First-principles data

According to a hydrogen-like model (on r2SCAN+rVV10's band mass), Br substituting for S in PbS (lead monosulfide) in Pnma (remark: a hydrogen-like estimate) has a defect's donor level, below the conduction-band bottom of 0.00 eV and a defect's deepest level, from the nearer band edge of 0.00 eV.
At the r2SCAN, against HSE06's band edges level, the Ag interstitial in Bi14 Mo5 O36 in C2 shows a defect's donor level, below the conduction-band bottom of 0.67 eV, a defect's acceptor level, above the valence-band top of 2.97 eV and a defect's deepest level, from the nearer band edge of 0.68 eV.
At the a hydrogen-like model (on r2SCAN's band mass) level, the Al interstitial in Cd2 O1 Se1 in I-42d (remark: a hydrogen-like estimate) shows a defect's donor level, below the conduction-band bottom of 0.01 eV and a defect's deepest level, from the nearer band edge of 0.07 eV.
According to r2SCAN, against HSE06's band edges, Na substituting for Mg in Mg1 O5 Pb2 in Cmcm has a defect's donor level, below the conduction-band bottom of 0.06 eV, a defect's acceptor level, above the valence-band top of 1.38 eV and a defect's deepest level, from the nearer band edge of 0.52 eV.